Computed values

Within DFT (PBEsol), Cu2Ru3O8(100) surface (space group C2/m, No. 12) (slab thickness = 4.7 Å) is found to have an E_surf of 0.3 J/m^2.
strontium zinc oxide(010) surface (space group Pnma, No. 62) (slab thickness = 8.3 Å) was studied in r2SCAN meta-GGA, where its E_surf equals 1.5 J/m^2.
Within HSE06 hybrid DFT, Va_Mg^0 (next to 12 Mg) in Mg3Zr (space group P4/mmm, No. 123) (in the zirconium-rich limit, using a cell of 48 atoms) (remark: doubtful: it includes the strain energy of another functional's geometry) is found to have a ΔE_f of 1.1 eV.
Va_La^0 (next to 2 Ge and 4 Se) in La5GeSe4 (space group I4/m, No. 87) (30 atoms per supercell, pure elements as reference) was studied in PET-MAD-S 1.6 (machine-learned potential), where its ΔE_f equals 3.0 eV.
Within r2SCAN meta-GGA, a film, in (110) orientation, of RuCuZn2 (~8 Å thick) is found to have a workfunction of 4.6 eV.
Within DFT (PBEsol), Mn_Fe in Fe2CoPtNi8 (space group P2/m, No. 10) (substituted fraction x = 1/4) is found to have an electronic density of states near the Fermi level (within about 0.4 eV) of 1.145 states/eV per atom, a spin polarisation near the Fermi level of -39.02 %, a net spin magnetisation per cell of 25.11 μ_B and a maximum local spin moment of 3.107 μ_B.
Within HSE06 hybrid DFT, Ca8As4BrClI2 (space group P2/m, No. 10) is found to have an average volume per atom of 30 Å3/atom.
ScNi3PtAu (space group R3m, No. 160) was studied in MACE-MPA-0 (machine-learned potential), where its G_Hill equals 70.63 GPa, its Hill Young's modulus E_H equals 184.6 GPa, its maximum zone-centre vibrational frequency of the computational cell equals 282.0 cm-1, its VRH Poisson's ratio equals 0.307, its polycrystalline longitudinal sound velocity equals 4.634 km/s and its v_t (polycrystal) equals 2.445 km/s.